Computed values

Formula & Space group & Case & Theory & Remark & Result \\
\hline
MgLa6Al & P4/mmm, tetragonal & - & optB88-vdW & - & average DOS within approximately ±0.2 eV of the Fermi level 1.290 states/eV per atom \\
TaNb3C2N2 & I4/mmm, tetragonal & (001) in-plane biaxial strain of -1.5% & vdW-DF-cx & - & average DOS within approximately ±0.2 eV of the Fermi level 0.401 states/eV per atom \\
PtPdAu6 & P4/mmm & -2.4% biaxial strain in the (001) plane & PBE & - & average DOS within approximately ±0.2 eV of the Fermi level 0.421 states/eV per atom; average in-plane normal stress (+ tensile, − compressive) -2.185 GPa \\
La2CrFeO6 & R-3, rhombohedral & - & PBE & doubtful & average DOS within approximately ±0.2 eV of the Fermi level 1.201 states/eV per atom \\
Ag2MnSnS4 & I-42m & -2% biaxial strain in the (001) plane & revPBE & doubtful & average DOS within approximately ±0.2 eV of the Fermi level 0.068 states/eV per atom; spin polarization around the Fermi energy 20.28 % \\
SnP & P-3m1, trigonal & - & r2SCAN+D3(BJ) & - & average DOS within approximately ±0.2 eV of the Fermi level 0.182 states/eV per atom; average band velocity magnitude at EF 4.930 10⁵ m/s \\
Pb2CGe & P63mc & +3.6% uniaxial strain along [1-100], other dimensions held & PBE & - & average DOS within approximately ±0.2 eV of the Fermi level 0.410 states/eV per atom; strain energy per atom 6.447 meV per atom; tension-positive uniaxial stress 2.287 GPa \\
NiCuIn3 & P3m1, trigonal & - & WC & - & average DOS within approximately ±0.2 eV of the Fermi level 0.268 states/eV per atom \\
NiSi2 & Fm-3m, cubic & - & PBEsol & - & average DOS within approximately ±0.2 eV of the Fermi level 0.298 states/eV per atom; average band velocity magnitude at EF 6.612 10⁵ m/s \\
Ti2Sb & I4/mmm & - & LDA & - & average DOS within approximately ±0.2 eV of the Fermi level 0.965 states/eV per atom \\
Ni3Cu3Sn2 & Pmm2, orthorhombic & under uniaxial strain of +2.4% in the [001] direction & RPBE & - & average DOS within approximately ±0.2 eV of the Fermi level 0.580 states/eV per atom \\
MnFeNi2 & Pmmm, orthorhombic & strained +1.2% in shear between [010] and [001] & PBEsol & not the ground state & average DOS within approximately ±0.2 eV of the Fermi level 1.258 states/eV per atom; average band velocity magnitude at EF 2.233 10⁵ m/s; spin polarization around the Fermi energy 39.05 %; maximum spin magnetic moment on a single atom 2.279 μB; strain energy per atom 0.713 meV per atom; τ 1.795 GPa \\
RuCo6Ni & Pm, monoclinic & under uniaxial strain of -2.25% in the [001] direction & PBEsol & - & average DOS within approximately ±0.2 eV of the Fermi level 1.378 states/eV per atom; spin polarization around the Fermi energy -33.20 %; maximum spin magnetic moment on a single atom 1.642 μB; tension-positive uniaxial stress -9.001 GPa \\
CdHgSTe & P4/mmm, tetragonal & keeping the GeHgSTe lattice & PBE & - & average DOS within approximately ±0.2 eV of the Fermi level 0.267 states/eV per atom \\
HfVSe2Te2 & - & two-dimensional structure & PBE & - & average DOS within approximately ±0.2 eV of the Fermi level 0.478 states/eV per atom; spin polarization around the Fermi energy 64.19 %; maximum spin magnetic moment on a single atom 1.365 μB \\
Pt2AuSn & Fm-3m, cubic & - & PBE & - & average DOS within approximately ±0.2 eV of the Fermi level 0.453 states/eV per atom; average band velocity magnitude at EF 8.804 10⁵ m/s \\